{"compound": "La2OSeF2", "space_group": "R-3m, No. 166", "system": "V_O", "method": "r2SCAN with HSE06 band edges", "remark": "further charges may be stable", "(-2/-1) thermodynamic transition level above the valence band edge [eV]": 3.48, "(-2/-1) thermodynamic transition level below the conduction band edge [eV]": 0.28}
{"compound": "Zr4CuP", "space_group": "P4/mcc", "system": "(001) surface, ending in half a plane of CuP over 4 Zr", "method": "r2SCAN", "surface relaxation Δz of the outer Cu atoms (relative to the slab center, outward positive) [Å]": 0.01, "surface relaxation Δz of the outer P atoms (relative to the slab center, outward positive) [Å]": -0.32}
{"compound": "Bi2Nb3S6(10-11) surface", "space_group": "P6_3/mcm, No. 193", "system": "outermost layer S (out of BiS2), subsurface Nb, a half layer of S, BiS (out of BiS2) and Nb", "method": "r2SCAN", "mean in-plane tensile surface stress [N/m]": 0.9}
{"compound": "wurtzite GaN", "system": "(Zn_Ga–V_Ga) defect complex", "method": "r2SCAN", "remark": "Zn_Ga–v_Ga can rearrange into a lower defect", "(-2/-1) thermodynamic transition level above the valence band edge [eV]": 1.24, "(-3/-2) thermodynamic transition level above the valence band edge [eV]": 1.72}
{"compound": "Na2TiCl4", "space_group": "Pbam", "system": "(011) surface, ending in NaCl over Cl, from the bulk band edges", "method": "r2SCAN+U", "EA [eV]": 2.11}
{"compound": "MgBeO2", "space_group": "Pna21", "system": "N on O's site, site 4a at 0.11 0.15 0.43, in the growth that favours it most", "method": "r2SCAN with HSE06 band edges", "defect formation enthalpy with the Fermi energy at midgap [eV]": 1.65}
{"compound": "Zn3Te2Se", "space_group": "Cc, No. 9", "system": "Se_Zn, 4a (0.03, 0.42, 0.02)", "method": "HSE06", "remark": "further charges may be stable", "(+1/+2) thermodynamic transition level above the valence band edge [eV]": 0.04, "(+1/+2) thermodynamic transition level below the conduction band edge [eV]": 2.19, "(0/+1) thermodynamic transition level above the valence band edge [eV]": 0.35, "(0/+1) thermodynamic transition level below the conduction band edge [eV]": 1.88, "(-2/0) thermodynamic transition level above the valence band edge [eV]": 1.38, "(-2/0) thermodynamic transition level below the conduction band edge [eV]": 0.85}
{"compound": "C", "space_group": "Fd-3m, No. 227", "system": "Zn_C", "method": "r2SCAN with HSE06 band edges", "no. of unpaired e⁻ (charge 0)": 2, "no. of unpaired e⁻ (charge -1)": 1, "no. of unpaired e⁻ (charge -2)": 0.00}